DFT results

CHGNet 0.3.0 (machine-learned potential) run on MoFe2B4 (Immm), (001) surface, 6.3 Å film finished: γ_surf = 1.13 J m-2